Computed values

bare copper(111), methoxo(methyl)bis(methylcyclopentadienyl)hafnium adsorbed on a full inhibitor layer of ethanol (bound by EtOH → C2H5O* + ½ H2; 4.7 per nm²), less one molecule per cell,, 1.48 nm² surface unit cell / r2SCAN+rVV10 (remark: the inhibitors move aside, over an unknown barrier) / shortest H–Cu distance between the molecule and the surface (H in the molecule, Cu in the surface): 2.64 angstrom / h(Hf) of the precursor above the uppermost heavy atom of the unperturbed layer: 1.9 angstrom / net molecular charge in the adsorbed state (Bader partitioning): -0.02 e